First-principles data

Task: estimate the r2SCAN ΔSCF on r2SCAN+rVV10 geometries result for an O atom (in HO2; bonded to H and O, and to Zr of the surface; donating an H bond to O) of reacted H2O2 (split into HO2 (on Zr) and H (on O)) on hydroxylated m-ZrO$_2$($\bar{1}$11) slab with 4.5 bridge-bonded OH per nm² of surface (θ = 0.75 nm⁻²) (remark: not checked against measurements; other products may be lower; less sure, as electrons probably drifted into a level that the hole pulls down).
Answer: O 1s binding energy shift relative to the O atom bonded to H and O in gas-phase H$_2$O$_2$ -2.87 eV and final-state (screening) part of the O 1s shift (relative to O bonded to H and O in gaseous H2O2) -3.10 eV

Q: What does DFT (LDA) give for Ga-doped, O-deficient tetragonal ZrO$_2$ (P42/nmc) with Ga on 6.25% of cation sites and compensating vacancies on 1.56% of O sites (lattice-matched to the polar phase's (001) plane under +1% biaxial strain, own minimum-energy orientation, cation disorder from a single Zr$_{30}$Ga$_2$O$_{63}$ SQS) (remark: not checked against measurements)?
A: The direction-averaged optical permittivity is 5.42.

Task: estimate the HSE06 (partly with r2SCAN force constants) + T-matrix and Boltzmann transport result for Ta incorporated on the In sublattice in GaInO$_4$Zn in R3m, #160 (ordered model, q = +2, n$_{def}$ = 1×10²⁰ cm⁻³, without phonon-carrier scattering) (remark: the same calculation in r2SCAN missed its lab check on dopants that give free carriers; the defect's scattering is probably a little low; the real, disordered material conducts heat much less well).
Answer: mean phonon relaxation rate due to defect scattering at 0.5 THz 0.020 ns⁻¹, mean phonon relaxation rate due to defect scattering at 1 THz 0.31 ns⁻¹, mean phonon relaxation rate due to defect scattering at 1.5 THz 2.7 ns⁻¹, mean phonon relaxation rate due to defect scattering at 2 THz 45 ns⁻¹, mean phonon relaxation rate due to defect scattering at 3 THz 77 ns⁻¹ and mean phonon relaxation rate due to defect scattering at 4 THz 80 ns⁻¹

Task: estimate the LAK on r2SCAN geometries result for an O atom (bonded to 2 Ga and 2 Zn; 3.51 Å from the defect) at an O vacancy holding one H (charge +1; as H on metal; the missing O was bonded to 1 Ga and 2 Zn; nearest metals Ga at 1.9 Å, Zn at 2.0 Å, Zn at 2.3 Å, In at 3.0 Å and Ga at 3.4 Å) in a-In–Ga–Zn–O with cation ratio In:Ga:Zn = 5:1:3 (remark: such values missed their lab check; a learned potential made the glass).
Answer: ¹⁷O QCC (C_Q) 3.06 MHz

Task: estimate the r2SCAN-D4//ωB97X-D3(BJ) result for gaseous LuS (name: lutetium monosulfide) (remark: not checked against measurements).
Answer: ionisation energy (vertical) 6.93 eV, IE_ad 6.91 eV, E(neutral) − E(anion) with both at the neutral equilibrium geometry 1.60 eV, adiabatic electron affinity 1.65 eV and VDE (anion) 1.69 eV

Q: What does LAK on r2SCAN geometries give for a Ga atom (bonded to 4 O; 3.88 Å from the defect) at an O vacancy holding one H (charge +1; as H on metal; the missing O was bonded to 1 In and 2 Zn; nearest metals Zn at 1.9 Å, In at 2.1 Å, Zn at 2.4 Å, Zn at 3.0 Å and Zn at 3.0 Å) in a-In–Ga–Zn–O with cation ratio In:Ga:Zn = 1:3:6 (remark: such values missed their lab check; a learned potential made the glass)?
A: The ⁷¹Ga NMR quadrupolar coupling parameter C_Q is 26.5 MHz.

Q: What does r2SCAN ΔSCF give for S on Si's site next to S on Si's site in diamond cubic Si in Fd-3m (charge 0, atom: S with 3 Si at 2.30 to 2.31 Å, part of the defect) (remark: such values missed their lab check, which had only other elements; one k-point can split like atoms by about 0.3 eV; less sure, as charge may have moved towards the hole)?
A: The S 2p core-level shift with respect to S_Si in the 0 charge state is -0.47 eV and the final-state screening term in ΔE$_B$(S 2p) relative to S_Si(q = 0) is 0.20 eV.

Q: What does ωB97M-V/SMD//B3LYP-D4 give for HCl-mediated Si–N bond cleavage in the Si(OH)$_3$-NHSiH$_3$ cluster model of SiN_x in water (associative reaction path, 1 M etchant as a preformed complex, 3 added explicit waters) (remark: this method missed its lab check; the change with temperature is unreliable; ωB97M-V's Si-N barriers are far below those from measured etch rates)?
A: The Gibbs energy of activation at 80 °C taken as the largest increase from the reactants or any preceding minimum is 49.6 kJ mol⁻¹ and the log10 k (Eyring, per bond, k in s⁻¹, 80 °C, 1 M preassociated etchant) is 5.5.

Task: estimate the DFT-r2SCAN result for B on Ge's site next to interstitial H in zinc-blende SiGe in F-43m (an ordered alloy, charge 0, C3v symmetry, atom: the defect's B, with 1 H and 3 Si as neighbours).
Answer: largest principal self-force constant with all other atoms frozen 13.6 eV/Å², on-site force constant along the intermediate principal axis (all other atoms fixed) 13.6 eV/Å² and self-force constant along the softest principal axis with the rest of the lattice frozen 11.1 eV/Å²

Task: estimate the r2SCAN+rVV10 result for the etch step *Sr + *OH + HI(g) → *Sr-I + H2O(g) (HI turning OH into H2O, with its I going to Sr) on hydroxylated tetragonal SrTiO3(001), SrO-ended, with 3.3 OH that bridge two Sr and 3.3 lattice OH per nm² (1.21 nm² cell) (remark: the surface is metastable, as it has a lower form).
Answer: r(Sr–I) for the newly formed bond, product 3.43 Å

Q: What does DFT-r2SCAN give for Pb on Al's site in wurtzite AlN in P63mc (charge +1)?
A: The Pb off-site displacement Δr is 0.00 Å.

Task: estimate the transition-state theory on r2SCAN+rVV10 (no better than guessing on published processes) result for the initial uptake of tris(dimethylamino)silane after the inhibitor aniline (100 Pa; a full layer wherever it stays) on clean W(110) vs. amorphous SiO$_2$ with 4.1 OH/nm² (p$_{precursor}$ = 10 Pa) (remark: this method missed its lab check on sticking probabilities; first steps on ideal surfaces, not a film's selectivity; one patch of a glass that a learned potential made; the slab has a lower form; this approach missed its lab check on selectivity; uptake on W(110) is rough).
Answer: log10 of the ratio of the uptake rate on W(110) to that on SiO$_2$ at 150 °C -1.8, log10 of the ratio of the uptake rate on W(110) to that on SiO$_2$ at 250 °C -1.6 and log10 of the ratio of the uptake rate on W(110) to that on SiO$_2$ at 350 °C -1.4

Task: estimate the transition-state theory with Eckart tunneling on PBE0-D3(BJ)//ωB97X-D3(BJ) result for the gas-phase abstraction Rh(C2H4)2(acac) + OH → Rh(CH3C(O)CHC(CH2)O)(C2H4)2 + H2O (acac: acetylacetonate) (remark: not checked against measurements).
Answer: log10 k at 100 °C (high-pressure limit, k in cm³ molecule⁻¹ s⁻¹) -11.1, log10 k at 200 °C (high-pressure limit, k in cm³ molecule⁻¹ s⁻¹) -11.4, log10 k at 300 °C (high-pressure limit, k in cm³ molecule⁻¹ s⁻¹) -11.5 and log10 k at 400 °C (high-pressure limit, k in cm³ molecule⁻¹ s⁻¹) -11.6

Q: What does LAK + Boltzmann transport with a constant mean free path give for RhSn2 in I4/mcm (r2SCAN structure) (remark: the same calculation in r2SCAN missed its lab check)?
A: The normal Hall coefficient at 295 K (low field along a, negative for n-type conduction) is 1.95 ×10⁻¹⁰ m³/C, the weak-field ordinary Hall constant at 295 K for a c-axis field (positive if hole-like) is 0.184 ×10⁻¹⁰ m³/C and the 295 K ordinary Hall coeff. (low field, avg. over directions, − for electrons, + for holes) is 1.36 ×10⁻¹⁰ m³/C.

Q: What does HSE06-D3(BJ)//r2SCAN+rVV10 give for the etch reaction LaCl3(s) + Hhfac(g) → LaCl2(hfac)(g) + HCl(g) of LaCl$_3$(s) in P63/m (remark: only r2SCAN+rVV10 has a lab check's verdict)?
A: The overall reaction energy per removed atom is 3.09 eV.

Q: What does harmonic transition-state theory on r2SCAN+rVV10//rev-vdW-DF2 give for the reaction Ti(CH3)2Cp2* → Ti(CH3)2(Cp)* + (Cp)* on Si-terminated C54-TiSi2(111) (remark: the same calculation in rev-vdW-DF2 missed its lab check on barriers; a much lower path may exist; DFT didn't follow the whole path)?
A: The log10 of the forward rate coefficient in s⁻¹ at 200 °C is 1.1, the log10 of the forward rate coefficient in s⁻¹ at 300 °C is 3.2, the log10 of the forward rate coefficient in s⁻¹ at 400 °C is 4.7 and the log10 of the reaction probability per gas-surface collision at 300 °C is -8.4.